{"formula": "Al3As2Sb", "sg": "P3m1, no. 156", "case": "under 1 GPa", "xc": "B3LYP", "theoretical smallest direct gap [eV]": 1.691}
{"formula": "Al2AsSb", "sg": "C222, no. 21", "xc": "revTPSS", "volume [Å³/atom]": 26.0}
{"formula": "Cd3Sb2", "sg": "P-3m1, no. 164", "xc": "LDA", "density of states within about 0.2 eV of the Fermi level [states/eV per atom]": 0.363}
{"formula": "AlMg", "sg": "Cmmm, no. 65", "case": "in the MgZn lattice", "expt.": "unstrained AlMg (phase not stated): band gap 0 eV (metallic, no gap)", "xc": "HSE12", "theoretical band gap [eV]": 0.00}
{"formula": "IrBaSiO6", "sg": "P312, no. 149", "xc": "HSE06", "shear modulus (Hill average) [GPa]": 51.00, "Young's modulus (Hill average) [GPa]": 133.8, "elastic constant C11 [GPa]": 246.9, "elastic constant C12 [GPa]": 114.5, "elastic constant C13 [GPa]": 60.17, "elastic constant C33 [GPa]": 152.4}
{"formula": "ZnNiLa", "sg": "P4/nmm, no. 129", "case": "in the LaNiAl lattice", "xc": "WC", "density of states within about 0.2 eV of the Fermi level [states/eV per atom]": 1.065}
{"formula": "Sr2Pd2FeRuGe4", "sg": "C222", "xc": "HSE06", "remark": "doubtful: the cell isn't fully relaxed", "theoretical band gap [eV]": 0.00}
{"formula": "GaAuCa4", "sg": "P4/mmm, no. 123", "xc": "WC", "energy of formation [eV/atom]": -0.46}